DFT results

gaseous GaH3(thf)⁺, doublet, cation of: trihydrido(tetrahydrofuran)gallium
functional: ωB97X-D3(BJ)
shortest centre–ligand Ga–H bond distance: 1.529 Å
longest Ga–H distance from the central atom to a ligand: 1.658 Å
Ga–O distance: 1.918 Å
smallest ∠(H–Ga–H): 62 °
largest hydrogen–gallium–hydrogen bond angle: 135 °
smallest H–Ga–O bond angle: 103 °

C54-TiSi₂, Co on the Ti site (Co_Ti)
functional: PBEsol
remark: not checked against measurements
lowest eigenvalue of the elastic dipole tensor (positive for lattice expansion): -8.3 eV
P2, elastic dipole tensor eigenvalue with P1 ≤ P2 ≤ P3 (positive for expansion): -6.8 eV
largest eigenvalue of the defect force-dipole tensor (positive when the defect expands the lattice): -5.6 eV

ZnH⁺ + OH⁻ channel in the electron-impact ion-pair dissociation of gas-phase ZnH(OH)
functional: B2GP-PLYP-D3(BJ)//ωB97X-D3(BJ)
remark: not checked against measurements
thermodynamic threshold energy at 0 K: 10.49 eV

gas-phase dissociative electron attachment e⁻ + GaMe2(GeH3) → GaMe(GeH3) + CH3⁻
functional: CCSD(T)//ωB97X-D3(BJ)
remark: not checked against measurements
thermodynamic threshold energy at 0 K: 3.12 eV

C2H6 adsorbed on bare Cu(111), coverage 1.14 per nm², intact
functional: vdW-DF2
remark: the same calculation in r2SCAN+rVV10 missed its lab check
energy of adsorption, negative when adsorption is favorable: -0.20 eV

amorphous SiO₂ with 4.1 OH per 100 Å² of surface, tricarbonyl(trimethylenemethane)ruthenium adsorbed on a full inhibitor layer of trimethoxy(phenyl)silane (bound by SiPh(OMe)3 + H* → SiC8H11O2* + CH4O; 2.1 per nm²), 1.45 nm² surface unit cell
functional: rev-vdW-DF2//r2SCAN+rVV10
remark: not checked against measurements; one patch of a glass that a learned potential made; the slab has a lower form
energy change on adsorption of the intact molecule (negative if bound): -0.58 eV

clean Mo(110), C atom (in CH3; bonded to 3 H, and to 3 Mo of the surface) of reacted AlHMe2 (split into CH3Al (on Mo), H (on Mo) and CH3 (on Mo)), adsorbate coverage of 0.89 per nm²
functional: RPBE ΔSCF on r2SCAN+rVV10 geometries
remark: its lab check passed, but had no case like this; other products may be lower
C 1s core-level binding energy relative to EF (calibrated against one experimental peak): 284.25 eV

Li₅Ni₃N₃ (P-62m), (10-10) surface orientation, in-plane transport direction orthogonal to [0001], no grain boundaries, purely diffuse surface scattering
functional: r2SCAN + a Boltzmann size-effect model
remark: not checked against measurements; its bulk resistivity comes from a calculation that missed its lab check
thin-film resistivity at 295 K and 5 nm thickness: 92.4 μΩ-cm
thin-film resistivity at 295 K and 10 nm thickness: 73.9 μΩ-cm
thin-film resistivity at 295 K and 20 nm thickness: 62.6 μΩ-cm

C interstitial at the coincidence-site interface between Si-terminated CoSi₂(111) and N-terminated WC-type TaN(0001), most favorable segregation site, 1 solute per 0.86 nm², supercell with 7:12 surface cells, rotation angle 10.9°, in-plane strains in TaN of -2.2% and -2.2%
functional: r2SCAN
remark: an idealized interface, with no sites tried inside the TaN; a lower structure may exist; the clean interface may be only metastable
nearest N neighbor distance of the C solute: 1.40 Å
nearest Si neighbor distance of the C solute: 1.85 Å
Bader charge of the C solute: -1.14 e
Voronoi cell volume of the C solute: 8.0 Å³

monoclinic ZrO₂, Fe interstitial (Feᵢ)
functional: r2SCAN
remark: this charge state isn't settled
minimum Fe–O interatomic distance in charge state +2: 1.87 Å

the reaction RuCl2* + H* → RuCl* + HCl* on Ru(0001)
functional: rev-vdW-DF2
remark: this method missed its lab check; only an estimate, as no saddle converged
activation barrier with respect to the separately adsorbed reactants: 1.82 eV

amorphous oxide of In and Ga in the atomic ratio 1:1, In atom (neighbours O at 2.07, 2.10, 2.12, 2.22, 2.33 and 2.40 Å; nearest metal Ga at 2.98 Å; 5.49 Å from the defect) at an O vacancy (charge +1; the missing O was bonded to 2 In and 1 Ga; nearest metals In at 2.0 Å, In at 3.0 Å, Ga at 3.1 Å, Ga at 3.2 Å and Ga at 3.3 Å)
functional: LAK on r2SCAN geometries
remark: a learned potential made the glass; this form is never the stable one in HSE06
s-orbital spin population in the atom's PAW sphere: 0.002 electrons
p-orbital spin population in the atom's PAW sphere: 0.001 electrons
d-orbital spin population in the atom's PAW sphere: 0.001 electrons

a-In₂O₃ with interstitial F, fluoride site at q = -1, F–In bond lengths 2.12 and 2.14 Å, Fermi level at the CBM, referenced to ½F₂
functional: HSE06
remark: a learned potential made the glass; not checked against measurements; one site in one model; includes a lasting rearrangement of the glass
defect formation energy, q = -1: -2.54 eV

gas-phase electron-impact dissociative ionization CO₂ + e⁻ → O⁺ + CO + 2e⁻
functional: ωB97M-V//ωB97X-D3(BJ)
remark: not checked against measurements; unsure, as CCSD(T) disagrees
thermodynamic threshold energy at 0 K: 19.23 eV

amorphous InGaZnO4 of low density (5.24 g/cm³), In atom (bonded to 4 O; 3.94 Å from the defect) at an O vacancy holding two H (charge 0; as two H on metals; the missing O was bonded to 2 Ga and 2 Zn; nearest metals Ga at 1.8 Å, Zn at 2.1 Å, Ga at 2.7 Å, Zn at 2.7 Å and Zn at 3.6 Å)
functional: r2SCAN
remark: such values missed their lab check, which had only other elements; a learned potential made the glass; includes a lasting rearrangement of the glass; the sign means little, as η is near 1
nuclear quadrupole interaction constant C_Q(¹¹⁵In): -379 MHz
EFG asymmetry parameter η: 0.98

amorphous In-Ga-Zn-O (In:Ga:Zn = 1:1:4), O atom (neighbours Zn at 1.95 Å (which has 4 O), Zn at 2.09 Å (4 O), Zn at 2.12 Å (5 O), In at 2.13 Å (5 O)), sample 1, generated by quenching, no defect introduced, smeared by 1 eV, energy axis anchored to the peak position measured for ZnO
functional: r2SCAN with a full core hole
remark: such values missed their lab check; a learned potential made the glass
photon energy at which the O K-edge absorption cross section first reaches 0.25 Mb: 531.55 eV
center of mass of the O K-edge XAS spectrum between 528 and 548 eV: 538.21 eV
position of the 1st of 2 absorption peaks at the O K edge: 537.1 eV
energy of the 2nd of 2 maxima in the oxygen K-edge X-ray absorption spectrum: 544.9 eV

SiClOC(CH3)(CHC(CH3)(O)) adsorbed on Sc/Si-terminated ScSi(010) (axes c < a < b)
functional: rev-vdW-DF2
remark: the program warned about an electronic state
longest intra-adsorbate C-O bond length: 1.46 Å
r(O–Si) within the adsorbate: 1.71 Å
r(Si–Cl) within the adsorbate: 2.33 Å

electron-impact cracking of HfF₂(NH₃) gas to HfF(NH₃)⁺ + F + 2e⁻
functional: PBE0-D3(BJ)//ωB97X-D3(BJ)
remark: not checked against measurements; the spin-orbit correction may lower a closed shell slightly too much
thermodynamic threshold energy at 0 K: 12.44 eV

gas-phase dissociative electron attachment e⁻ + GeHMeCl → GeHCl⁻ + CH3
functional: B2GP-PLYP-D3(BJ)//ωB97X-D3(BJ)
remark: not checked against measurements
thermodynamic threshold energy at 0 K: 0.50 eV

isolated neutral K–Ru diatomic system, spin treatment: unrestricted, state: lowest found
functional: scalar-relativistic r2SCAN
remark: spin-contaminated, so the true ground state's may differ
number of excess majority-spin electrons at a distance of 2 Å: 1

the reaction Al(C2H5)2(acac)* → Al(C2H5)2* + acac* on Al/Ir-terminated IrAl(110), acac: acetylacetonate
functional: optB88-vdW//rev-vdW-DF2
remark: the same calculation in rev-vdW-DF2 missed its lab check; a bond is so stretched that an adsorbate may be little more than its pieces; the barrier may be far too high, as the path may not begin at the reactant's lowest pose
transition-state energy relative to the adsorbed reactant: 0.80 eV

CoSi₂ (Fm-3m), fluorite phase, relaxed tensile test along [100], constant confining pressure of 4 GPa, σ and ε referenced to the hydrostatically compressed crystal
functional: r2SCAN
remark: run without spin, though a magnetic state lies lower at the highest stress; past the first instability in r2SCAN
dilatation at 60% applied strain in tension: 28.0 %
dilatation at 62.5% applied strain in tension: 29.6 %
dilatation at 65% applied strain in tension: 31.2 %
dilatation at 67.5% applied strain in tension: 32.9 %

isolated neutral Co–Ru diatomic system, spin treatment: unrestricted, state: lowest found
functional: scalar-relativistic MP2
remark: unlike r2SCAN's
number of excess majority-spin electrons at a distance of 0.6 Å: 1
number of excess majority-spin electrons at a distance of 1.5 Å: 1

formation of a rearranged RuH₂⁺ ion via e⁻ + Ru(O)H₂ → RuH₂⁺ + O + 2e⁻ in the gas phase
functional: ωB97M-V//ωB97X-D3(BJ)
remark: not checked against measurements; unsure, as CCSD(T) disagrees
thermodynamic threshold energy at 0 K: 12.15 eV

the reaction CH3CNHCH2* → CH3CNHCH* + H* on Rh(111)
functional: RPBE//rev-vdW-DF2
transition-state energy relative to the adsorbed reactant: 0.36 eV

cubic ZnSe
functional: HSE06 (partly with r2SCAN force constants)
highest phonon frequency ν_max: 7.39 THz
angle-averaged slow transverse acoustic (STA) wave speed: 2.28 km/s
direction-averaged vFT: 2.72 km/s
compressional wave speed averaged over propagation directions: 4.51 km/s

Si(111) surface with each topmost Si atom bonded to one H atom, etch step (*Si)GeCl3 + H2O(g) → *SiH + GeCl3(OH)(g) (H2O breaking the last Ge-Si back bond), 1.15 nm² supercell
functional: r2SCAN+rVV10
μ⊥(TS) − μ⊥(initial surface) per cell, positive toward the vacuum: 0.49 e Å
Hirshfeld charge at the saddle point on the Si atom taking part in the reaction: -0.06 e
Hirshfeld charge at the saddle point on the Ge atom taking part in the reaction: 0.44 e
Hirshfeld charge at the saddle point on the O atom taking part in the reaction: -0.16 e
Hirshfeld charge at the saddle point on the H atom taking part in the reaction: 0.05 e
shift in the out-of-plane dipole per cell relative to the pre-step surface (positive toward vacuum, after reaction and loss of any volatile product): 0.42 e Å

gas-phase dissociative electron attachment e⁻ + Mo(MeCp)(NO) → Mo(NO) + MeCp⁻
functional: r2SCAN-D4//ωB97X-D3(BJ)
remark: not checked against measurements; a ground state's spin is unsure
thermodynamic threshold energy at 0 K: 1.86 eV

the second transition state in the aqueous cleavage of the Ge-Ge bond of GeH2F-GeH3 (a cluster model of germanium) by HF2⁻, 3 further explicit waters, etchant at 1 mol/L, associative path; at this point: Ge-F forms, Ge-Ge breaks and H transfer
functional: ωB97M-V/SMD//B3LYP-D4
Ge-Ge Wiberg bond order (bond to the leaving group): 0.04
IAO charge on the central Ge atom: 1.28 e
IAO charge on the leaving Ge: -0.38 e
Wiberg bond order (WBO) of the forming germanium–fluorine bond: 0.15

scission by aqueous HF₂⁻ of the Zr–N bond in a Zr(OH)₃-NH₂ cluster modeling the oxidized surface of zirconium nitride, 3 additional explicit water molecules, 1 M etchant, pathway in which the metal first binds the incoming group
functional: r2SCAN-D4/SMD//B3LYP-D4
remark: this method missed its lab check; includes the metal's uptake of water; the metal may hold too few waters
ΔG of the product complex vs. separated reactants (25 °C): -146.1 kJ/mol

GaN (P63mc) with S on 1.39% of the N sites (6.1×10²⁰ cm⁻³), periodic array of neutral dopants, at the undoped r2SCAN lattice, no spin-orbit coupling
functional: LAK on r2SCAN geometries
remark: the same calculation in HSE06 missed its lab check
Fermi energy referenced to the VBM: 3.636 eV
optical band gap widening: 1.057 eV
optical (conductivity) effective mass of electrons: 0.375 mₑ
unscreened plasma frequency: 1.50 eV

the gas-phase ion-pair formation e⁻ + AsCl2(OtBu) → AsCl(OtBu)⁺ + Cl⁻ + e⁻
functional: B2GP-PLYP-D3(BJ)//ωB97X-D3(BJ)
remark: not checked against measurements
thermodynamic threshold energy at 0 K: 7.12 eV